First-principles data

When the reaction Al(N(CH3)2)(CH3)* → Al(N(CH3)2)* + CH3* on Mo(111) is calculated with RPBE//rev-vdW-DF2, the forward barrier Ea,fwd, referenced to the adsorbed reactant is 0.33 eV.
We ran r2SCAN+rVV10//rev-vdW-DF2 on the reaction AlHCl2* → AlCl2* + H* on Ru(0001) (remark: the same calculation in rev-vdW-DF2 missed its lab check) and found that its forward barrier Ea,fwd, referenced to the adsorbed reactant is 0.09 eV and its TS energy vs. gas-phase reactant is -3.26 eV.
We ran optB88-vdW//rev-vdW-DF2 on the reaction SiH2F* → SiH2* + F* on Si-terminated C49-TiSi2(021) (axes a < c < b) (remark: the same calculation in rev-vdW-DF2 missed its lab check) and found that its forward barrier Ea,fwd, referenced to the adsorbed reactant is 0.85 eV.
We ran rev-vdW-DF2 on the reaction Rh(cod)(Cp)* → Rh(cyclo[CCHCHCHCH])(cod)* + H* on Rh(111) precovered with 5.7 NH per nm² (1.57 nm² cell, cod: 1,5-cyclooctadiene) (remark: this method missed its lab check on clean surfaces' barriers) and found that its forward barrier Ea,fwd, referenced to the adsorbed reactant is 0.87 eV.
When the elementary step CNH* + * → CN* + H* on Co(0001) is calculated with RPBE//rev-vdW-DF2, the forward barrier Ea,fwd, referenced to the adsorbed reactant is 0.89 eV.
When the reaction Ti(CH3CH(CH3)O)4(NH2)* → Ti(CH3CH(CH3)O)4* + NH2* on N/Ti-terminated TiN(100) is calculated with rev-vdW-DF2 (remark: this method missed its lab check), the forward barrier Ea,fwd, referenced to the adsorbed reactant is 1.01 eV.
We ran rev-vdW-DF2 on SiH2I* → SiHI* + H* on the Si-terminated CoSi2(111) surface (remark: this method missed its lab check) and found that its forward barrier Ea,fwd, referenced to the adsorbed reactant is 0.22 eV.
We ran RPBE//rev-vdW-DF2 on CCF* dissociation into CF* and C* on Ir(111) (remark: the saddle has no imaginary mode on a rigid slab; DFT didn't follow the whole path) and found that its forward barrier Ea,fwd, referenced to the adsorbed reactant is 0.60 eV.